First-principles data

Within r²SCAN, zinc-blende aluminum monophosphide (F-43m) (spin polarisation off) is found to have a crystal density of 2.34 g/cm³ and an E_coh of 4.23 eV per atom. Experiment gives AlP (F-43m) a cohesive energy of 4.26 eV per atom (bulk 3D crystal). Experiment gives AlP (cubic, F-43m) a density of 2.4 g/cm³ (300 K).